{"formula": "tetragonal Ru5Ti3B2", "sg": "P4/mbm", "case": "(100) facet", "xc": "DFT (r2SCAN)", "work function φ [eV]": 4.10}
{"formula": "TaGaSi", "sg": "Cmcm", "case": "(101) surface", "xc": "DFT (r2SCAN)", "work function φ [eV]": 4.35}
{"formula": "Hf2ReZn", "sg": "Fm-3m", "case": "(111) surface", "xc": "DFT-PBEsol", "work function φ [eV]": 3.70}
{"formula": "Ti3SiN2", "sg": "P63/mmc", "case": "(10-10) surface", "xc": "DFT (r2SCAN)", "work function φ [eV]": 3.35}
{"formula": "Zr2Fe3Co", "sg": "R-3m", "case": "(10-17) surface", "xc": "DFT (r2SCAN)", "work function φ [eV]": 3.67}
{"formula": "rhombohedral Al2CuLi6", "sg": "R-3m", "case": "(22-43) facet", "xc": "DFT (r2SCAN)", "work function φ [eV]": 3.17}
{"formula": "hexagonal Ga2Ta2C", "sg": "P63/mmc", "case": "(10-12) facet", "xc": "DFT (r2SCAN)", "work function φ [eV]": 4.04}
{"formula": "UTaC2", "sg": "Pnma", "case": "(110) surface", "xc": "DFT (r2SCAN)", "work function φ [eV]": 3.46}
{"formula": "monoclinic ordered NiGe0.75Si0.25", "sg": "P21/m", "case": "(001) facet, no spin", "xc": "r²SCAN+rVV10", "work function φ [eV]": 4.61}
{"formula": "monoclinic V6KSi8O24", "sg": "C2/m", "case": "(001) facet", "xc": "DFT (r2SCAN)", "work function φ [eV]": 4.91}
{"formula": "monoclinic W7Hf", "sg": "C2/m", "case": "(021) facet", "xc": "DFT (r2SCAN)", "work function φ [eV]": 4.41}
{"formula": "monoclinic Bi2PdRhBa", "sg": "P21/m", "case": "(010) facet", "xc": "r²SCAN+rVV10", "work function φ [eV]": 3.74}
{"formula": "cubic Os2TaTi", "sg": "Fm-3m", "case": "(211) facet", "xc": "DFT (r2SCAN)", "work function φ [eV]": 4.10}
{"formula": "CsRuIr2As3", "sg": "C2", "case": "(001) surface", "xc": "DFT (r2SCAN)", "work function φ [eV]": 1.53}
{"formula": "Zr2Sn", "sg": "Pnma", "case": "(012) surface", "xc": "DFT (r2SCAN)", "work function φ [eV]": 3.69}
{"formula": "monoclinic Y3Ba2Te6", "sg": "C2/m", "case": "(10-1) facet", "xc": "r²SCAN+rVV10", "work function φ [eV]": 2.97}
{"formula": "tetragonal Pt2Co2N", "sg": "I4/mmm", "case": "(112) facet", "xc": "DFT (r2SCAN)", "work function φ [eV]": 5.22}
{"formula": "monoclinic Ga2InTi6", "sg": "C2/m", "case": "(10-1) facet", "xc": "DFT (r2SCAN)", "work function φ [eV]": 4.14}
{"formula": "NaPtGa2", "sg": "Pnma", "case": "(101) surface", "xc": "r²SCAN+rVV10", "work function φ [eV]": 3.23}
{"formula": "orthorhombic W2C", "sg": "Pnnm", "case": "(110) facet", "xc": "DFT (r2SCAN)", "work function φ [eV]": 4.33, "experimental value": "W2C (phase not stated): work function = 4.58 eV (Richardson value, A = 190 A/cm2K2, thermionic emission)"}
{"formula": "orthorhombic NiCo2", "sg": "Immm", "case": "(051) facet", "xc": "DFT (r2SCAN)", "work function φ [eV]": 4.74}
{"formula": "FeV3N4", "sg": "P63/mmc", "case": "(10-18) surface", "xc": "DFT (r2SCAN)", "work function φ [eV]": 3.82}
{"formula": "orthorhombic Mo4N3", "sg": "Imm2", "case": "(110) facet", "xc": "r²SCAN+rVV10", "work function φ [eV]": 4.64}
{"formula": "orthorhombic Pt2FeNa", "sg": "Pnma", "case": "(001) facet", "xc": "DFT (r2SCAN)", "work function φ [eV]": 3.77}